Calculated properties

As measured, Ru on InP has a Schottky barrier for holes of 0.57 eV (in air). We ran r²SCAN with HSE06 band edges on ruthenium on indium phosphide (001) (remark: this method failed a lab check: a barrier's change between two contacts on one III–V crystal; this method failed a lab check: a barrier's change between two nitrides or other such compounds on Si or Ge) and found that its E<sub>c</sub> − E<sub>F</sub> at the interface is 0.310 eV and its E<sub>F</sub> − E<sub>v</sub> at the interface is 1.03 eV.
We ran r²SCAN+rVV10 with HSE06 band edges on a zirconium diboride (10-11) [P6/mmm]/magnesium oxide (100) [Fm-3m] stack, lattice match 2 (remark: this method failed a lab check: a barrier's change between two metals on one substrate) and found that its E<sub>c</sub> − E<sub>F</sub> at the interface is 2.98 eV and its E<sub>F</sub> − E<sub>v</sub> at the interface is 3.71 eV.
When the rhodium(001)/yttrium phosphate (100) interface is calculated with r²SCAN+rVV10 with HSE06 band edges, the E<sub>c</sub> − E<sub>F</sub> at the interface is 4.01 eV.
When barium on SiGe(110) is calculated with r²SCAN with HSE06 band edges, the E<sub>c</sub> − E<sub>F</sub> at the interface is 0.644 eV and the E<sub>F</sub> − E<sub>v</sub> at the interface is 0.390 eV.
When a trititanium aluminide (10-10) [P6<sub>3</sub>/mmc]/iron(II) fluoride (101) [P4<sub>2</sub>/mnm] stack is calculated with r²SCAN+rVV10 with HSE06 band edges (remark: this method failed a lab check: a barrier's change between two metals on one substrate), the E<sub>c</sub> − E<sub>F</sub> at the interface is 2.09 eV and the E<sub>F</sub> − E<sub>v</sub> at the interface is 1.62 eV.
We ran r²SCAN+rVV10 with HSE06 band edges on Fm-3m Ag(111) on P-3m1 MgCl2(0001) (remark: this method failed a lab check: a barrier's change between two metals on one substrate) and found that its E<sub>c</sub> − E<sub>F</sub> at the interface is 1.88 eV and its E<sub>F</sub> − E<sub>v</sub> at the interface is 5.12 eV.
We ran r²SCAN+rVV10 with HSE06 band edges on a dicobalt silicide (101) [Pnma]/boron arsenide (110) [F-43m] stack (remark: this method failed a lab check: a barrier's change between two metals on one substrate) and found that its E<sub>c</sub> − E<sub>F</sub> at the interface is 1.22 eV and its E<sub>F</sub> − E<sub>v</sub> at the interface is 0.538 eV.
When a Ti<sub>2</sub>AlN(0001) [P6<sub>3</sub>/mmc]/AlGa<sub>3</sub>N<sub>4</sub>(010) [Cm] [wurtzite (11-20)] stack is calculated with r²SCAN+rVV10 with HSE06 band edges (remark: this method failed a lab check: a barrier's change between two metals on one substrate), the E<sub>c</sub> − E<sub>F</sub> at the interface is 1.00 eV and the E<sub>F</sub> − E<sub>v</sub> at the interface is 2.73 eV.
We ran r²SCAN+rVV10 with HSE06 band edges on a dimolybdenum boride (001) [I4/mcm]/beryllium sulfide (100) [F-43m] stack (remark: this method failed a lab check: a barrier's change between two metals on one substrate) and found that its E<sub>c</sub> − E<sub>F</sub> at the interface is 1.58 eV and its E<sub>F</sub> − E<sub>v</sub> at the interface is 2.50 eV.
We ran r²SCAN+rVV10 with HSE06 band edges on a FeCo(110) [Pm-3m]/potassium zinc fluoride (110) [Pm-3m] stack (remark: this method failed a lab check: a barrier's change between two metals on one substrate) and found that its E<sub>c</sub> − E<sub>F</sub> at the interface is 2.20 eV and its E<sub>F</sub> − E<sub>v</sub> at the interface is 4.18 eV.
When PdCoO<sub>2</sub> on cadmium selenide (0001) is calculated with r²SCAN with HSE06 band edges (remark: this method failed a lab check: a barrier's change between two contacts on one III–V crystal; this method failed a lab check: a barrier's change between two nitrides or other such compounds on Si or Ge), the E<sub>c</sub> − E<sub>F</sub> at the interface is 0.289 eV and the E<sub>F</sub> − E<sub>v</sub> at the interface is 1.13 eV.
We ran r²SCAN+rVV10 with HSE06 band edges on a Ti<sub>2</sub>InN(0001) [P6<sub>3</sub>/mmc]/RbLaSe<sub>2</sub>(0001) [R-3m] stack (remark: this method failed a lab check: a barrier's change between two metals on one substrate) and found that its E<sub>c</sub> − E<sub>F</sub> at the interface is 2.71 eV and its E<sub>F</sub> − E<sub>v</sub> at the interface is 0.158 eV.
We ran r²SCAN+rVV10 with HSE06 band edges on Pm-3m SrHg(100) on Fm-3m LiF(100) (remark: this method failed a lab check: a barrier's change between two metals on one substrate) and found that its E<sub>c</sub> − E<sub>F</sub> at the interface is 5.96 eV and its E<sub>F</sub> − E<sub>v</sub> at the interface is 5.89 eV.
When P4/mbm Hf3Si2(110) on Fm-3m CaO(100), fit 2 is calculated with r²SCAN+rVV10 with HSE06 band edges (remark: this method failed a lab check: a barrier's change between two metals on one substrate), the E<sub>c</sub> − E<sub>F</sub> at the interface is 1.14 eV and the E<sub>F</sub> − E<sub>v</sub> at the interface is 4.17 eV.
When Os(0001) on Y2SiO5(−111) (X2 oxyorthosilicate structure) is calculated with r²SCAN+rVV10 with HSE06 band edges, the E<sub>c</sub> − E<sub>F</sub> at the interface is 3.38 eV.
When a Zr<sub>5</sub>Te<sub>4</sub>(110) [I4/m]/sodium bromide (100) [Fm-3m] stack is calculated with r²SCAN+rVV10 with HSE06 band edges (remark: this method failed a lab check: a barrier's change between two metals on one substrate), the E<sub>c</sub> − E<sub>F</sub> at the interface is 1.42 eV and the E<sub>F</sub> − E<sub>v</sub> at the interface is 3.92 eV.